Simulation summary

- Cu solute atom at the [001] symmetric tilt Σ5 (210) grain boundary in face-centred cubic Ir, Ir-site substitution, d = 1.8 Å from the GB plane, GB area per solute 0.83 nm²: DFT (r2SCAN) (remark: this method missed its lab check) segregation energy from a substitutional site in bulk Ir (negative if bound) 0.00 eV